Calculated properties

* Ca6AuMg (#12): r2SCAN density of states within about 0.2 eV of the Fermi energy 1.033 states/eV per atom
* CdZn5Se6 (#156): SevenNet-0 (machine-learned potential) B_0 54 GPa
* CrB (#63), (001)-oriented surface, 5.8 Å thick layer: WC (remark: doubtful) work function φ 4.55 eV; vs observed: CrB (Cmcm): work function = 3.02 eV (extrapolated to 0 K from linear high-temperature dependence)
* ZrTaW2Si8 (#21): SCAN (remark: doubtful: it includes the strain energy of another functional's geometry) enthalpy of formation -0.26 eV per atom
* Ti7NbC4 (#160): GFN1-xTB (tight binding) B_0 200 GPa
* Sc6Se3Te2S4, sheet: PBEsol average distance from each atom to its closest neighbor 2.574 Å, vertical distance between the top and bottom atoms 6.495 Å, lattice parameter along the a axis 6.613 Å, lattice parameter b 11.46 Å, average distance d_avg from Te to the 3 nearest atoms 2.850 Å, average distance d_avg from S to the 3 nearest atoms 2.610 Å
* L10 PdNi: EAM (force field) c44 79.22 GPa, polycrystalline Poisson's ratio ν (Hill average) 0.356, longitudinal acoustic velocity (polycrystalline average) 4.601 km/s, aggregate shear-wave velocity V_S 2.176 km/s, Debye temperature derived from elastic moduli 309.0 K
* Hf2TiCN2 (#156), neutral nitrogen vacancy (VN) (next to 6 Hf), periodic cell with 24 atoms: PBE density of states within about 0.4 eV of the Fermi energy 0.317 states/eV per atom
* HfSnTe3S (#6), sheet, layer number N = 1: r2SCAN+rVV10 (remark: doubtful) work function φ 5.43 eV
* ordered Ge0.5Si0.5SO (#5): PBE atomic volume 20.0 Å^3/atom
* CdBeSeTe (#156), iodine incorporated on the selenium sublattice (ISe), site fraction 1/9: SevenNet-l3i5 (machine-learned potential) substitution energy 0.42 eV
* Tl2O3 (#167), neutral oxygen vacancy (VO), periodic cell with 30 atoms: PBEsol theoretical energy separation between the highest filled and lowest empty states 0.000 eV
* MoSeTe (#187), bismuth incorporated on the tellurium sublattice (BiTe), site fraction 1/8: optB88-vdW (remark: doubtful: it includes the strain energy of another functional's geometry) substitution energy 1.27 eV
* YSc6N7 (#166), oxygen incorporated on the nitrogen sublattice (ON) (site 4 of 4), doped with 4.76% oxygen: PBEsol density of states within about 0.4 eV of the Fermi energy 0.068 states/eV per atom
* H4PF (#186), sulfur incorporated on the fluorine sublattice (SF), site fraction 1/6: LDA (remark: doubtful: it includes the strain energy of another functional's geometry) substitution energy 4.99 eV
* KLiTa2O6 (Pmm2): HSE03 theoretical bandgap 3.29 eV
* ordered In0.6Ga0.4P0.4As0.6 (#160), (11-20)-oriented surface, 6.2 Å thick layer: r2SCAN theoretical bandgap 0.75 eV
* SnGeSiN4 (#11), boron incorporated on the germanium sublattice (BGe), doped with 25% boron: PW91 M_tot per cell 1 Bohr magnetons, largest single-site spin moment (m_max) 0.156 Bohr magnetons
* SrCaHfRuO6 (I-4): PBEsol net magnetization 0.20 μB/atom
* TaMo3S6Te2 (P-6m2), neutral Ta-on-Mo antisite (next to 6 Te), 36-atom cell: PBE+D3(BJ) average outward movement of the atoms coordinating the defect site 0.056 Å, largest displacement of a host atom 0.056 Å
* NiAg (#166), (10-10)-oriented surface, 6.2 Å thick layer: LDA theoretical bandgap 0.00 eV
* Tl6Sb5Bi (#115), titanium incorporated on the thallium sublattice (TiTl) (site 2 of 3), site fraction 1/12: PET-OMAD-S (machine-learned potential) substitution energy 0.15 eV
* TiCrN2 (P4/mmm), (110) surface, 6.2 Å film: PBE net magnetization 0.72 μB/atom
* C11b Cr2Al (#139), silicon incorporated on the aluminum sublattice (SiAl), site fraction 1/9: LDA density of states within about 0.4 eV of the Fermi energy 0.790 states/eV per atom